DFT results

compound  space group  method  remark  ΔH$_{mix}$ relative to GaN (F$\bar{4}$3m) and AlN (F$\bar{4}$3m) [meV atom⁻¹]
ordered Al$_{0.25}$Ga$_{0.75}$N  P$\bar{4}$3m  WC  doubtful: it includes the strain energy of another functional's geometry  0.880
CuAu-ordered AlGaN2  P-4m2  r²SCAN  doubtful: it includes the strain energy of another functional's geometry  -0.061